{"compound": "orthorhombic TiHf2SiO8", "space_group": "No. 35", "method": "mBJ", "remark": "doubtful", "average electron effective mass [m_0]": 3.53}
{"compound": "orthorhombic Al3PtY4", "space_group": "No. 25", "system": "-3% biaxial strain in the (010) plane", "method": "DFT (PBEsol)", "V/N [Å³ per atom]": 22.5}
{"compound": "NbSn2S6", "space_group": "C2/m", "system": "+1.5% uniaxial strain along [001]", "method": "DFT-LDA", "D(E) averaged from about 0.2 eV below to about 0.2 eV above EF [states/eV per atom]": 0.218}
{"compound": "trigonal Co8HfMg3", "space_group": "No. 156", "method": "MS-B86bl", "remark": "doubtful: it includes the strain energy of another functional's geometry", "ΔEf [eV atom⁻¹]": -0.11}